Calculated properties

Sr2Sb2Te [I4/mmm] / GGA-PBE / heat of formation: -1.02 eV per atom
As₂CsH₂O₈Sc [P2₁/c] / r²SCAN+rVV10 / heat of formation: -1.96 eV per atom
CeMg8Zn [Cm] / r²SCAN / heat of formation: -0.01 eV per atom
ordered CdI₁.₆Br₀.₄ [C2] / GGA-PBE / heat of formation: -0.66 eV per atom
ordered TaW₀.₅Mo₁.₅P [Fmm2] / GGA-PBEsol / heat of formation: -0.51 eV per atom
Y₄MnFe₃O₁₂ (yttrium manganese iron oxide) [P1̄] / r²SCAN / heat of formation: -2.86 eV per atom
manganese ferrite [Imma] / HSE / heat of formation: -1.82 eV per atom; vs observed: MnFe2O4 (spinel, Fd-3m): formation enthalpy -293.5 kcal/mol (298 K, galvanic cell EMF)
Cs4RbBr5 [Immm] / HSEsol / heat of formation: -1.92 eV per atom
Sr5AuBi3 [P63/mcm] / r²SCAN / heat of formation: -1.09 eV per atom
NdMgRh4 [F-43m] / r²SCAN / heat of formation: -0.49 eV per atom
YAlF₆ (yttrium aluminum fluoride) [R3̄] / r²SCAN / heat of formation: -4.14 eV per atom
Cl₂F₂Th [C2/m] / r²SCAN+rVV10 / heat of formation: -3.49 eV per atom
BCPSi [R3m] / GGA-PBE / heat of formation: -0.19 eV per atom
monoclinic Ni₃Ta / GGA-PBE / heat of formation: -0.37 eV per atom
Ca₂ThI₆ (calcium thorium iodide) [P3m1] / r²SCAN+rVV10 / heat of formation: -1.59 eV per atom
Al₅K₂O₁₆Sb₃ [P1] / r²SCAN / heat of formation: -2.48 eV per atom
orthorhombic cobalt hydroxide fluoride / r²SCAN / heat of formation: -1.52 eV per atom
intermetallic LaRhSn₂ [Cmcm] / r²SCAN / heat of formation: -0.82 eV per atom
B₂Li₂Se₅ [Cmcm] / GGA-PBE / heat of formation: -0.50 eV per atom
SrLaTaO5 [C2/m] / r²SCAN+rVV10 / heat of formation: -3.51 eV per atom
VNiAs (vanadium nickel arsenide) [Pnma] / GGA-PBE / heat of formation: -0.41 eV per atom
BaCu2S2 [P-3m1] / r²SCAN / heat of formation: -1.04 eV per atom
Ca5Pd2Pb [I4/mcm], no spin / r²SCAN / heat of formation: -0.66 eV per atom
ScZrAs₂ (scandium zirconium arsenide) [P4/mmm] / r²SCAN / heat of formation: -1.45 eV per atom
nickel metavanadate [P3̄1m] / GGA-PBE / heat of formation: -1.86 eV per atom
lanthanum lutetium oxide [R3c] / r²SCAN / heat of formation: -3.76 eV per atom
ordered BaSb₀.₅As₀.₅ [P2₁2₁2₁] / r²SCAN / heat of formation: -1.24 eV per atom
magnesium fluoride [Fd3̄m] / r²SCAN+U / heat of formation: -3.61 eV per atom; vs observed: MgF2 (rutile, P42/mnm): formation enthalpy -1124 kJ/mol
Rb₂OsTaO₆ (rubidium osmium tantalum oxide) [Imma] / r²SCAN+rVV10 / heat of formation: -2.14 eV per atom
YPt₂B (yttrium platinum boride) [P6₂22], spin polarization neglected / GGA-PBE / heat of formation: -1.02 eV per atom
CrNi₂B₄ (chromium nickel boride) [P4₂/mmc] / r²SCAN / heat of formation: -0.29 eV per atom
Pa2CoSb4 [P-4m2] / r²SCAN+rVV10 / heat of formation: -0.61 eV per atom